[r2SCAN meta-GGA] Ca₃MgB₈O₁₆ (P2₁): ρ = 3.33 g/cc, energy relative to competing phases = 42 meV atom⁻¹, cohesive energy (E_coh) = 6.53 eV per atom
[r2SCAN+U] MgNiP₂O₇ (Cc): ρ = 3.60 g/cc, energy relative to competing phases = 20 meV atom⁻¹
[r2SCAN+rVV10] As₂SeS₂ (P2₁/c): ρ = 4.00 g/cc, energy relative to competing phases = -8 meV atom⁻¹, cohesive energy (E_coh) = 3.17 eV per atom
[r2SCAN meta-GGA] Mo₂AlGe₃ (P4mm): ρ = 8.06 g/cc, energy relative to competing phases = 42 meV atom⁻¹, cohesive energy (E_coh) = 4.58 eV per atom, electronic density of states at the Fermi level N(E_F) = 0.43 per eV per atom
[r2SCAN+rVV10] In2Te5(I) (Cc): ρ = 5.87 g/cc, energy relative to competing phases = -6 meV atom⁻¹, cohesive energy (E_coh) = 2.85 eV per atom
[r2SCAN+U] FePt₂SbO₈ (Immm): ρ = 8.75 g/cc, energy relative to competing phases = 9 meV atom⁻¹
[r2SCAN+rVV10] Ag₂HgO₂ (C2/m): ρ = 8.72 g/cc, cohesive energy (E_coh) = 2.76 eV per atom
[HSE06 hybrid DFT] CuZn₂Au₃Si₂Te₈ (P4̄): ρ = 6.72 g/cc, energy relative to competing phases = 31 meV atom⁻¹
[revTPSS] TiMnGe (P6̄2m): ρ = 7.25 g/cc, electronic density of states at the Fermi level N(E_F) = 0.39 per eV per atom
[HSE06+D3] Pt₂Se₃S (P3̄m1): ρ = 9.78 g/cc, energy relative to competing phases = 12 meV atom⁻¹
[r2SCAN+rVV10] B1 lead(II) sulfide: ρ = 7.58 g/cc, cohesive energy (E_coh) = 3.76 eV per atom [expt.: density 7.6 g/cm³ (rock salt, 300 K), cohesive energy 574.2 kJ/mol (standard enthalpy of atomisation at 298 K)]
[r2SCAN meta-GGA] chromium dioxide (CrO₂) (Pnma): ρ = 4.50 g/cc, energy relative to competing phases = 71 meV atom⁻¹, cohesive energy (E_coh) = 5.17 eV per atom, electronic density of states at the Fermi level N(E_F) = 0.19 per eV per atom [expt.: CrO2 (P42/mnm): cohesive energy 5.16 eV per atom; CrO2 (rutile, P42/mnm): density 4.83 g/cm³]